Crystal & Space group & Functional & Result \\
\hline
FeMnO₄ & #65 & r2SCAN+U & energy of formation -1.52 eV per atom \\
tetragonal IrV(100) slab & - & DFT (r2SCAN) & surface energy 2.92 J/m² \\
HgPd₂Sb₂ & #11 & r2SCAN+rVV10 & energy of formation -0.32 eV per atom \\
BaMg₂P₂ & #164 & hybrid DFT (HSE06) & energy of formation -1.07 eV per atom \\